First-principles data

formula  symmetry  case  functional  remark  result
Ca$_{3}$N$_{2}$  P6$_{3}$/mmc  -  TASK  -  electron effective mass m* 0.36 m_e
RhPdAs  P4/nmm  uniaxially strained by +1.6% along [100]  hybrid DFT (HSE06)  -  V/N 15.4 Å^3/atom
MgPd$_{5}$Al$_{4}$  P4/mmm  -  r2SCAN-L  -  V/N 14.7 Å^3/atom
Fe2PdCo6  C2/m  -  DFT (r2SCAN)  -  DOS near E$_{F}$ (about ±0.2 eV) 0.731 states/eV per atom; spin polarisation near the Fermi level -64.19 %; highest spin moment of any atom 3.007 μ_B
B$_{5}$NAs$_{2}$Sb$_{2}$  R3m  -  hybrid DFT (HSE06)  -  V/N 13.9 Å^3/atom
RuRhNiAg  Cmm2  -  DFT-PBEsol  -  DOS near E$_{F}$ (about ±0.2 eV) 1.407 states/eV per atom; Fermi-surface average of v$_{F}$ 2.710 10⁵ m/s
SnGeSi$_{4}$N$_{8}$  Pm  -  PET-MAD-S 1.6+D3(BJ) (machine-learned potential)  -  heat of formation -0.84 eV/atom
FeIrAs  P$\bar{6}$2m  lattice fixed to that of FeCoAs  DFT-PBEsol  -  DOS near E$_{F}$ (about ±0.2 eV) 0.346 states/eV per atom; spin polarisation near the Fermi level -69.44 %; highest spin moment of any atom 1.976 μ_B; magnetocrystalline anisotropy energy E$_{MCA}$ (positive favors an easy axis) -0.386 meV/atom; magnetocrystalline anisotropy energy per unit volume (positive values favor an easy axis) -5.217 MJ/m³; orbital moment m$_{orb}$ of the most strongly magnetic element 0.014 μ_B
Ag$_{3}$C  P6$_{3}$22  -  DFT-PBEsol  -  heat of formation 0.96 eV/atom
YIn$_{4}$  P2$_{1}$/m  -  PET-OMat-S (machine-learned potential)  without LO-TO splitting  highest Γ-point phonon frequency 144 1/cm
TaAs  P$\bar{6}$2m  -  DFT (r2SCAN)  -  calculated E$_{g}$ 0.00 eV
LaNiAs$_{2}$  P4/nmm  -  DFT-PBEsol  -  DOS near E$_{F}$ (about ±0.2 eV) 0.751 states/eV per atom
CoAgSn$_{2}$  P$\bar{3}$m1  -  DFT-PBEsol  -  heat of formation -0.05 eV/atom
GaSbAl$_{4}$N$_{2}$P$_{4}$  Cm  -  DFT (r2SCAN)  -  heat of formation -0.55 eV/atom
BaNa$_{2}$GeSSe$_{3}$  Cm  +2% biaxial strain parallel to (001), zero out-of-plane strain  GLLB-SC  -  calculated direct band gap 3.389 eV
FeAg$_{3}$F$_{7}$  Cmmm  -  DFT-PBEsol  -  V/N 13.8 Å^3/atom